{"compound": "4H-SiC", "system": "Be_C center, 4H, C(k) site, q = +4, off-center Be (vacancy-interstitial-like), no phonon-carrier scattering, orientational average", "method": "r2SCAN + T-matrix and Boltzmann transport", "remark": "this method missed its lab check on dopants that give free carriers; the defect's scattering is probably a little low; rough, as it's largely extrapolated to long waves", "lattice thermal conductivity at 300 K (1e21 defects/cm³) [W/(m K)]": 85.4}
{"compound": "aluminum nitride AlN", "system": "Pb_Al center, defects of charge -1, no scattering by free electrons or holes, mean over crystal directions", "method": "PBEsol (partly with r2SCAN force constants) + T-matrix and Boltzmann transport", "remark": "the same calculation in r2SCAN missed its lab check on dopants that give free carriers; the defect's scattering is probably a little low", "lattice thermal conductivity at 300 K (1e17 defects/cm³) [W/(m K)]": 308, "lattice thermal conductivity at 300 K (1e18 defects/cm³) [W/(m K)]": 285, "lattice thermal conductivity at 300 K (1e19 defects/cm³) [W/(m K)]": 212, "lattice thermal conductivity at 300 K (1e20 defects/cm³) [W/(m K)]": 84.8, "lattice thermal conductivity at 300 K (1e21 defects/cm³) [W/(m K)]": 19.0}
{"compound": "Si", "system": "Al_i center, defect charge +1, concentration 1e20 cm⁻³, carrier-phonon scattering not included", "method": "HSE06 (partly with r2SCAN force constants) + T-matrix and Boltzmann transport", "remark": "the same calculation in r2SCAN missed its lab check on dopants that give free carriers; from a small supercell, whose images affect the defect strongly", "lattice thermal conductivity at 300 K (free paths limited by boundaries to 20 nm) [W/(m K)]": 14.0, "lattice thermal conductivity at 300 K (free paths limited by boundaries to 100 nm) [W/(m K)]": 28.9, "lattice thermal conductivity at 300 K (free paths limited by boundaries to 1000 nm) [W/(m K)]": 52.8}
{"compound": "magnesium oxide MgO", "system": "Zn_Mg center, neutral point defects, number density 1·10²⁰ cm⁻³", "method": "PBEsol (partly with r2SCAN force constants) + T-matrix and Boltzmann transport", "remark": "the same calculation in r2SCAN missed its lab check", "lattice thermal conductivity at 300 K (free paths limited by boundaries to 20 nm) [W/(m K)]": 18.4, "lattice thermal conductivity at 300 K (free paths limited by boundaries to 100 nm) [W/(m K)]": 29.0, "lattice thermal conductivity at 300 K (free paths limited by boundaries to 1000 nm) [W/(m K)]": 38.0}
{"compound": "ZnInGaO4", "space_group": "R3m", "system": "Ti on Ga's site, ordered model, charge +1, no free-carrier scattering, 1e20 defects/cm³, averaged over directions", "method": "r2SCAN + T-matrix and Boltzmann transport", "remark": "this method missed its lab check on dopants that give free carriers; the real, disordered material conducts heat much less well", "lattice thermal conductivity at 300 K (with only the defect's mass change) [W/(m K)]": 24.6}
{"compound": "C", "space_group": "Fd-3m, cubic", "system": "Co_i center, defect charge -1, carrier-phonon scattering not included", "method": "HSE06 (partly with r2SCAN force constants) + T-matrix and Boltzmann transport", "remark": "the same calculation in r2SCAN missed its lab check on dopants that give free carriers; from a small supercell, whose images affect the defect strongly", "lattice thermal conductivity at 300 K (1e17 defects/cm³) [W/(m K)]": 2580, "lattice thermal conductivity at 300 K (1e18 defects/cm³) [W/(m K)]": 2330, "lattice thermal conductivity at 300 K (1e19 defects/cm³) [W/(m K)]": 1410, "lattice thermal conductivity at 300 K (1e20 defects/cm³) [W/(m K)]": 442}
{"compound": "gallium arsenide GaAs", "system": "C_Ga center, uncharged, spin moment 1 μB per defect, 1e20 defects per cm³", "method": "HSE06 (partly with r2SCAN force constants) + T-matrix and Boltzmann transport", "remark": "the same calculation in r2SCAN missed its lab check; leaves out scattering by the defect's spin or reorientation; the change in the bonds probably reaches beyond the atoms calculated; from a small supercell, whose images affect the defect strongly", "lattice thermal conductivity at 300 K (free paths limited by boundaries to 20 nm) [W/(m K)]": 5.80, "lattice thermal conductivity at 300 K (free paths limited by boundaries to 100 nm) [W/(m K)]": 11.4, "lattice thermal conductivity at 300 K (free paths limited by boundaries to 1000 nm) [W/(m K)]": 19.8}
{"compound": "beta-Ga2O3", "space_group": "C2/m, monoclinic", "system": "Cu_Ga center, octahedral Ga site, neutral, 2 unpaired electrons, 1e20 defects/cm³, axes b < c < a", "method": "PBEsol (partly with r2SCAN force constants) + T-matrix and Boltzmann transport", "remark": "the same calculation in r2SCAN missed its lab check; leaves out scattering by the defect's spin or reorientation", "lattice thermal conductivity at 300 K (along a) [W/(m K)]": 12.4, "lattice thermal conductivity at 300 K (along b) [W/(m K)]": 20.8, "lattice thermal conductivity at 300 K (perpendicular to a and b) [W/(m K)]": 16.3}
{"compound": "indium arsenide InAs", "system": "vacant As lattice site, defect charge +1, concentration 1e20 cm⁻³, carrier-phonon scattering not included", "method": "r2SCAN + T-matrix and Boltzmann transport", "remark": "this method missed its lab check on dopants that give free carriers; the defect's scattering is probably a little low; the host's gap nearly or wholly closes in this functional; a lower structure may have been missed; this charge state may not be the stable one", "lattice thermal conductivity at 300 K (free paths limited by boundaries to 20 nm) [W/(m K)]": 2.18, "lattice thermal conductivity at 300 K (free paths limited by boundaries to 100 nm) [W/(m K)]": 3.41, "lattice thermal conductivity at 300 K (free paths limited by boundaries to 1000 nm) [W/(m K)]": 5.07}
{"compound": "bixbyite In2O3", "space_group": "Ia-3", "system": "P on O's site, charge +1, P relaxed off the site, no free-carrier scattering", "method": "PBEsol (partly with r2SCAN force constants) + T-matrix and Boltzmann transport", "remark": "the same calculation in r2SCAN missed its lab check on dopants that give free carriers; the defect's scattering is probably a little low", "lattice thermal conductivity at 300 K (1e17 defects/cm³) [W/(m K)]": 12.8, "lattice thermal conductivity at 300 K (1e18 defects/cm³) [W/(m K)]": 12.7, "lattice thermal conductivity at 300 K (1e19 defects/cm³) [W/(m K)]": 12.2, "lattice thermal conductivity at 300 K (1e20 defects/cm³) [W/(m K)]": 9.52, "lattice thermal conductivity at 300 K (1e21 defects/cm³) [W/(m K)]": 5.08}
{"compound": "monoclinic HfO2", "space_group": "P2_1/c, monoclinic", "system": "Li_Hf center, charge state -3, free-carrier scattering neglected, defect concentration 1 × 10²⁰ cm⁻³, directionally averaged", "method": "PBEsol (partly with r2SCAN force constants) + T-matrix and Boltzmann transport", "remark": "the same calculation in r2SCAN missed its lab check on dopants that give free carriers; the defect's scattering is probably a little low; the host's anharmonic force constants fit less well than usual; rough, as an atom is too loosely held to be harmonic", "lattice thermal conductivity at 300 K (with only the defect's force-constant change) [W/(m K)]": 8.18}
{"compound": "rutile SnO2", "space_group": "P4_2/mnm, tetragonal", "system": "Hf_Sn center, uncharged defects at 1E20/cm3, mean over crystal directions", "method": "HSE06 (partly with r2SCAN force constants) + T-matrix and Boltzmann transport", "remark": "the same calculation in r2SCAN missed its lab check", "lattice thermal conductivity at 300 K (with only the defect's mass change) [W/(m K)]": 43.2, "lattice thermal conductivity at 300 K (with only the defect's force-constant change) [W/(m K)]": 44.9}
{"compound": "zinc oxide ZnO", "system": "Cd_Zn center, uncharged defects at 1E20/cm3, mean over crystal directions", "method": "PBEsol (partly with r2SCAN force constants) + T-matrix and Boltzmann transport", "remark": "the same calculation in r2SCAN missed its lab check", "lattice thermal conductivity at 300 K (with only the defect's mass change) [W/(m K)]": 40.3, "lattice thermal conductivity at 300 K (with only the defect's force-constant change) [W/(m K)]": 39.8}
{"compound": "zinc selenide ZnSe", "system": "Sn_Zn center, defect charge +2, concentration 1e20 cm⁻³, carrier-phonon scattering not included", "method": "r2SCAN + T-matrix and Boltzmann transport", "remark": "this method missed its lab check on dopants that give free carriers; the defect's scattering is probably a little low; the change in the bonds probably reaches beyond the atoms calculated", "lattice thermal conductivity at 300 K (free paths limited by boundaries to 20 nm) [W/(m K)]": 3.48, "lattice thermal conductivity at 300 K (free paths limited by boundaries to 100 nm) [W/(m K)]": 6.67, "lattice thermal conductivity at 300 K (free paths limited by boundaries to 1000 nm) [W/(m K)]": 11.1}
{"compound": "α-Al2O3", "system": "Se_O center, neutral charge state, isotropic average", "method": "HSE06 (partly with r2SCAN force constants) + T-matrix and Boltzmann transport", "remark": "the same calculation in r2SCAN missed its lab check", "lattice thermal conductivity at 300 K (1e17 defects/cm³) [W/(m K)]": 37.3, "lattice thermal conductivity at 300 K (1e18 defects/cm³) [W/(m K)]": 37.1, "lattice thermal conductivity at 300 K (1e19 defects/cm³) [W/(m K)]": 35.4, "lattice thermal conductivity at 300 K (1e20 defects/cm³) [W/(m K)]": 26.7, "lattice thermal conductivity at 300 K (1e21 defects/cm³) [W/(m K)]": 13.2}
{"compound": "gallium nitride GaN", "system": "Zr_Ga center, charge state +1, free-carrier scattering neglected, defect concentration 1 × 10²⁰ cm⁻³, directionally averaged", "method": "HSE06 (partly with r2SCAN force constants) + T-matrix and Boltzmann transport", "remark": "the same calculation in r2SCAN missed its lab check on dopants that give free carriers; the defect's scattering is probably a little low; from a small supercell, whose images affect the defect strongly", "lattice thermal conductivity at 300 K (free paths limited by boundaries to 20 nm) [W/(m K)]": 18.4, "lattice thermal conductivity at 300 K (free paths limited by boundaries to 100 nm) [W/(m K)]": 45.0, "lattice thermal conductivity at 300 K (free paths limited by boundaries to 1000 nm) [W/(m K)]": 90.7}